First-principles data

Crystal  Space group  System  Theory  Remark  γ$_{surf}$ [J/m²]
F4 Mn1 V1  Cmmm  (310) surface  r²SCAN+U  may be polar  0.76